Relaxed structures from a DFT study of Hf on Si's site next to interstitial Li in SiO2 (P3221)

They can include metastable forms, forms that only their symmetry keeps from distorting, and reference structures, such as a clean host or a free molecule. Many lattices were held, and may come from another functional. Learned potentials proposed many of the starting structures, and made any amorphous part.

A supercell with the defect (1 Hf, 1 Li, 96 O and 47 Si atoms, charge +1), relaxed in r2SCAN:
145
Lattice="-12.2981 4.2602 0 -2.4596 -12.7805 0 7.3788 4.2602 10.8321" pbc="T T T"
Si -8.546 -6.256 0.015
Si -1.103 -1.986 0.012
Si -8.536 2.267 0.006
Si -6.117 -1.953 0.092
O -9.519 -2.059 0.379
O -4.547 -10.276 0.63
O -11.954 -6.007 0.591
O -7.085 -5.984 0.649
O -2.155 -6.021 0.625
O -7.034 2.502 0.556
O -4.66 -1.692 0.747
O -11.941 2.501 0.673
O -2.093 -11.003 1.134
O -4.615 -6.785 1.137
O -11.994 -2.547 1.126
O -9.53 -6.788 1.188
O -2.138 -2.429 1.183
O -4.543 1.817 1.187
O -7.1 -2.487 1.27
O -9.451 1.771 1.261
Si -8.67 -2.494 1.677
Si -6.035 2.069 1.735
Si -3.538 -10.761 1.793
Si -11.011 -6.562 1.785
Si -6.065 -6.518 1.784
Si -1.145 -6.531 1.782
Si -3.594 -2.237 1.828
Si -10.948 2.019 1.858
O -9.112 -3.9 2.327
O -11.565 -7.956 2.387
O -6.608 -7.892 2.426
O -6.504 0.673 2.431
O -1.671 -7.898 2.453
O -4.096 -3.601 2.508
O -11.437 0.604 2.453
O -1.585 0.624 2.451
O -8.945 -1.384 2.818
O -1.049 -5.396 2.929
O -6.033 3.159 2.925
O -3.512 -9.67 2.981
O -11.006 -5.514 3.02
O -5.949 -5.419 2.96
O -3.528 -1.075 2.996
O 1.368 -1.139 3.043
Si -7.533 -8.505 3.593
Si -2.61 -8.496 3.624
Si -10.029 -4.365 3.588
Si -5.035 -4.288 3.635
Si -0.095 -4.284 3.593
Hf -7.896 -0.016 3.63
Li -5.062 0.001 3.62
Si -2.472 0.003 3.629
Si -10.033 4.338 3.62
O -3.575 -7.359 4.236
O -10.918 -3.168 4.208
O -1.007 -3.115 4.231
O 1.311 1.258 4.173
O -8.464 -7.4 4.292
O -6.028 -3.192 4.289
O -3.53 1.079 4.268
O -8.907 1.383 4.435
O -4.112 3.608 4.71
O -1.702 -9.066 4.837
O -9.077 -4.909 4.775
O -4.091 -4.872 4.808
O 0.816 -4.925 4.763
O -6.48 -0.702 4.807
O -1.605 -0.64 4.807
O -9.109 3.903 4.888
Si -8.55 -6.276 5.448
Si -3.595 -6.275 5.436
Si 1.338 -6.319 5.382
Si -1.068 -2.038 5.428
Si -3.605 2.262 5.417
Si 1.289 2.304 5.414
Si -6.022 -2.111 5.486
Si -8.64 2.514 5.558
O -4.524 -1.903 6.032
O -9.459 -1.793 5.966
O -7.076 2.548 5.974
O -2.123 -6.087 6.067
O -7.088 -6.012 6.077
O 0.376 -1.747 6.075
O -2.154 2.476 6.06
O 2.749 2.519 6.064
O -4.657 1.755 6.529
O -4.615 -6.768 6.59
O 0.362 -6.797 6.581
O -2.059 -2.593 6.576
O 0.302 1.738 6.567
O -7.098 6.003 6.612
O -7.035 -2.539 6.654
O 2.83 -2.19 6.867
Si -6.078 -6.532 7.228
Si -1.1 -6.547 7.234
Si -3.525 -2.393 7.212
Si -8.53 -2.282 7.215
Si -6.116 2.021 7.176
Si -1.145 1.984 7.234
Si 3.73 1.995 7.239
Si 1.291 -2.155 7.345
O 3.208 -7.915 7.832
O -6.661 0.63 7.782
O -4.153 4.858 7.843
O -1.625 -7.9 7.942
O -4.071 -3.765 7.856
O 0.831 -3.59 7.903
O -1.692 0.611 7.877
O 3.161 0.629 7.884
O -6.018 -5.43 8.41
O -1.023 -5.39 8.359
O 3.796 -5.401 8.357
O -3.496 -1.26 8.35
O -6.049 3.127 8.351
O -1.067 3.124 8.375
O 3.822 3.1 8.42
O 1.196 -1.044 8.514
Si 2.317 -8.535 9.031
Si -5.068 -4.284 9.026
Si -0.119 -4.243 9.037
Si -2.648 -0.058 8.998
Si -7.552 0.01 8.985
Si -5.081 4.239 9.013
Si 2.247 0.046 9.086
Si -0.166 4.272 9.058
O -3.725 1.019 9.544
O -5.977 -3.085 9.602
O 3.825 -3.106 9.644
O 1.4 -7.383 9.693
O -1.081 -3.123 9.688
O 1.366 1.218 9.749
O -5.975 5.38 9.717
O -1.142 5.413 9.667
O -6.586 -0.601 10.131
O -4.131 3.564 10.132
O -4.185 -4.872 10.245
O 0.829 -4.86 10.192
O -1.73 -0.625 10.204
O 3.218 -0.604 10.204
O 5.761 3.645 10.168
O 0.704 3.682 10.294
Si -3.675 2.134 10.714
Si 1.37 -6.235 10.826
Si -6.036 -1.973 10.777
Si 3.762 -1.996 10.814
